First-principles data

compound & space group & case & method & result \\
\hline
tetragonal Mn$_2$B(211) surface & No. 140 & - & DFT (r2SCAN) & adsorption energy of H by r2SCAN -0.76 eV \\
Bi$_2$AgPt(10$\bar{1}$0) surface & No. 164 & slab: large & DFT (r2SCAN) & adsorption energy of H by r2SCAN -0.097 eV; adsorption energy of CO by r2SCAN -0.74 eV; adsorption energy of H less that of CO by r2SCAN 0.64 eV \\
In$_3$CuCa$_2$ & No. 156 & slab: large & DFT (r2SCAN) & adsorption energy of H by r2SCAN -0.465 eV; adsorption energy of CO by r2SCAN -1.35 eV; adsorption energy of H less that of CO by r2SCAN 0.89 eV \\
GaNi$_2$Gd(001) surface & No. 51 & - & DFT (r2SCAN) & adsorption energy of H by r2SCAN -0.385 eV; adsorption energy of CO by r2SCAN -0.85 eV; adsorption energy of H less that of CO by r2SCAN 0.47 eV \\